Formula & Space group & Functional & Result \\
\hline
NaMg2AlSe3S & Cm & GGA-PBEsol & shear modulus (VRH average) 11.86 GPa; isotropic Young's modulus in the Voigt–Reuss–Hill (VRH) scheme 32.36 GPa; maximum phonon frequency at Γ (simulation cell) 419.5 1/cm; mixing enthalpy with respect to I$\bar{4}$2m NaMg$_{2}$AlS$_{4}$ and I$\bar{4}$2m NaMg$_{2}$AlSe$_{4}$ 1.931 meV per atom; Poisson's ratio (Hill) 0.365; aggregate compressional wave velocity V$_{P}$ 4.280 km/s \\
Cl$_{6}$Cs$_{2}$NaY & Fm$\bar{3}$m & GGA-PBEsol & shear modulus (VRH average) 11.54 GPa; isotropic Young's modulus in the Voigt–Reuss–Hill (VRH) scheme 29.27 GPa; elastic tensor component C$_{11}$ 43.27 GPa; elastic tensor component C$_{12}$ 9.93 GPa; elastic tensor component C$_{44}$ 8.99 GPa; Poisson's ratio (Hill) 0.268 \\